First-principles data

| Crystal | System | Theory | Remark | Shortest Si-Co bond distance [Å] | max. Si-Co bond distance [Å] | Shortest Si–Si bond length [Å] | Si-Si bond length (max) [Å] | Si–C bond length to the adsorbate [Å] |
|---|---|---|---|---|---|---|---|---|
| clean Si-Co-Si trilayer-terminated CoSi₂(111) | surface Si atom (bonded to 3 Co and 2 Si, and to C of the adsorbate; level with the adsorbate-free surface's top heavy atom) beside intact adsorbed CF2, surface coverage 0.91 nm⁻² | r²SCAN+rVV10 | at best metastable, as a reacted form is lower | 2.24 | 2.35 | 2.57 | 2.62 | 1.94 |